Computed values

compound  space group  system  functional  result
monoclinic SbFeO2F2  C2/c  -  optPBE-vdW  largest on-site spin moment 3.956 Bohr magnetons
tetragonal TaRb2SCl5  I4mm  neutral Rb vacancy defect (VRb), pure-element reservoirs, 36-atom supercell  r²SCAN+rVV10  E_f 5.5 eV
tetragonal InRu3Nb2  P4/mmm  neutral In vacancy defect (VIn), 24-atom supercell  DFT-PBEsol  DOS within ~0.4 eV of EF 0.692 states/eV per atom
ZrTi2VS8  P-1  neutral Ti interstitial, 36-atom cell, from the pure elements  SevenNet-l3i5 (machine-learned potential)  E_f -4.7 eV
orthorhombic Al6Ni5Pt  Cmmm  -  DFT-PBEsol  DOS within ~0.4 eV of EF 0.432 states/eV per atom
orthorhombic Ti7TaN4  Imma  middle pair  PET-OMat-S (machine-learned potential)  binding energy Eb of the defect pair (negative for attraction) 0.007 eV
monoclinic Hg2SnCs2Te4  C2/m  (010) slab, 7.0-Å-thick slab  DFT-HSE06  average nearest-neighbor distance 2.992 angstrom; vertical distance between the film's topmost and bottommost nuclei 8.055 angstrom; closest atom–atom distance 2.692 angstrom
orthorhombic Zn6Cu5  Immm  -  DFT-PBEsol  frequency of the lowest Γ-point optical mode (negative values denote imaginary frequencies) 51.18 cm^-1